First-principles data

Task: estimate the r2SCAN+rVV10 result for a (101) slab of Co1 Cu3 La4 [Pm, No. 6].
Answer: surface formation energy 0.98 J/m^2

Task: estimate the DFT (r2SCAN) result for a (111) slab of Pt1 Ru2 Ta1 [P4/mmm, No. 123].
Answer: surface formation energy 2.61 J/m^2

Q: What does r2SCAN+U give for a (011) slab of Ba1 F2 Mn1 O4 P1 [P2_1/c, No. 14] (remark: may be polar)?
A: The surface formation energy is 0.84 J/m^2.

Task: estimate the r2SCAN+rVV10 result for a (001) slab of Ba1 Bi1 Gd1 O6 Sr1 [P-1, No. 2].
Answer: surface formation energy 1.18 J/m^2

Q: What does DFT (r2SCAN) give for the (0001) surface of SrSnTeO6 [P312]?
A: The surface formation energy is 0.90 J/m^2.

Task: estimate the r2SCAN+U+rVV10 result for the (001) surface of inverse spinel NiFe2O4 [Imma] (remark: may be polar).
Answer: surface formation energy 1.78 J/m^2

Q: What does DFT (r2SCAN) give for the (110) surface of ScW24Mo7 [Fm-3m]?
A: The surface formation energy is 3.31 J/m^2.

Q: What does DFT (r2SCAN) give for a (20-1) slab of Ba1 Cu3 Sb2 [C2/m, No. 12] (remark: perhaps lowered by a distortion)?
A: The surface formation energy is 0.54 J/m^2.

Q: What does DFT (r2SCAN) give for a (1-11) slab of Ga31 Ho1 O48 [P1, No. 1]?
A: The surface formation energy is 1.38 J/m^2.

Task: estimate the DFT (r2SCAN) result for the (110) surface of Bi3InO7 [C2221] (remark: perhaps lowered by a distortion).
Answer: surface formation energy 0.48 J/m^2

Q: What does DFT (r2SCAN) give for a (20-21) slab of Hf1 Ti2 [P6/mmm, No. 191]?
A: The surface formation energy is 2.02 J/m^2.

Task: estimate the r2SCAN+rVV10 result for a (10-12) slab of S1 Zr1 [P6_3/mmc, No. 194].
Answer: surface formation energy 1.52 J/m^2

Task: estimate the r2SCAN+rVV10 result for the (211) surface of chalcopyrite CdSnAs2 [I-42d].
Answer: surface formation energy 0.72 J/m^2

Q: What does DFT (r2SCAN) give for the (302) surface of GaOF [P41212]?
A: The surface formation energy is 0.95 J/m^2.

Task: estimate the DFT (r2SCAN) result for a (211) slab of B1 Rh3 Sc1 [Pm-3m, No. 221].
Answer: surface formation energy 2.44 J/m^2

Q: What does DFT (r2SCAN) give for the (210) surface of BaMnO4 [Pnma]?
A: The surface formation energy is 0.35 J/m^2.

Q: What does DFT (r2SCAN) give for a (11-1) slab of Pd2 Th5 [C2/c, No. 15]?
A: The surface formation energy is 1.17 J/m^2.

Q: What does r2SCAN+rVV10 give for a (100) slab of Ag1 As1 F6 Se3 [C2/m, No. 12]?
A: The surface formation energy is 0.22 J/m^2.

Q: What does DFT (r2SCAN) give for a (100) slab of Hf2 Mg1 Pt2 [P4/mbm, No. 127]?
A: The surface formation energy is 1.78 J/m^2.

Q: What does DFT (r2SCAN) give for a (10-11) slab of ordered Mg1.5Cd1.5Rh [R3m, No. 160]?
A: The surface formation energy is 1.02 J/m^2.

Q: What does DFT (r2SCAN) give for a (210) slab of Au1 Ta8 [I4/mmm, No. 139]?
A: The surface formation energy is 2.66 J/m^2.

Task: estimate the DFT (r2SCAN) result for the (001) surface of Hf2MnSi2 [P4/mbm].
Answer: surface formation energy 2.43 J/m^2

Q: What does DFT (r2SCAN) give for a (120) slab of Ba3 O1 Si1 [Pnma, No. 62] (remark: perhaps lowered by a distortion)?
A: The surface formation energy is 0.55 J/m^2.

Task: estimate the r2SCAN+rVV10 result for a (11-20) slab of Ge4 Pb1 Se1 Te4 [R3m, No. 160].
Answer: surface formation energy 0.47 J/m^2

Task: estimate the r2SCAN+rVV10 result for a (013) slab of chalcostibite CuSbS2 [Pnma, No. 62].
Answer: surface formation energy 0.45 J/m^2

Task: estimate the DFT (r2SCAN) result for the (211) surface of Y2PdIn [Fm-3m].
Answer: surface formation energy 1.11 J/m^2

Task: estimate the RPBE result for a (100) slab of B6 Lu2 Ni21 [Fm-3m, No. 225] (non-spin-polarized).
Answer: surface formation energy 1.89 J/m^2

Task: estimate the DFT (r2SCAN) result for a (210) slab of Fe8 Zn1 [I4/mmm, No. 139].
Answer: surface formation energy 2.35 J/m^2

Q: What does DFT (r2SCAN) give for a (001) slab of Ga3 Ge1 Rh1 Y1 [I4mm, No. 107]?
A: The surface formation energy is 0.89 J/m^2.

Q: What does r2SCAN+rVV10 give for a (13-1) slab of F56 Hg1 I8 Xe7 [C2/m, No. 12]?
A: The surface formation energy is 0.16 J/m^2.

Task: estimate the DFT (r2SCAN) result for a (001) slab of N5 Na5 V2 [C2/m, No. 12].
Answer: surface formation energy 0.78 J/m^2

Q: What does DFT (r2SCAN) give for a (21-30) slab of Be1 Se1 [P6_3/mmc, No. 194] (remark: perhaps lowered by a distortion)?
A: The surface formation energy is 0.16 J/m^2.